Computed values

Q: What does r2SCAN+D4 give for a neutral interstitial Li atom in monoclinic Ga6N3P2As (space group Pm) (24-atom cell, from the pure elements)?
A: The defect formation energy is 0.52 eV.

Q: What does HSE give for Ni substituting for Pd (4-fold site) in Pd2Si (space group P31m) (1 in 18)?
A: The DOS within ~0.4 eV of EF is 0.176 states/eV per atom.

Task: estimate the r²SCAN result for Zn-site Ta in chalcopyrite zinc tin arsenide (space group I-42d) (1 in 8) (remark: doubtful: the moment doesn't fit the electron count, so bands are partly filled on this k-mesh).
Answer: net spin magnetisation per cell 1.667 Bohr magnetons and highest spin moment of any atom 0.752 Bohr magnetons

Task: estimate the HISS result for a (100)-oriented film of Mg2Ru2Sn (about 10 Å thick (on the ordered crystal's own axes), with Zn for the outermost Mg).
Answer: calculated energy band gap 0.00 eV